Formula	Symmetry	Theory	Formation energy per atom [eV atom⁻¹]
Ba20Ca20Mg18Al3P39	Cm	LAK	-1.17
CdP2O6N2H6	P3	r²SCAN+D4	-1.38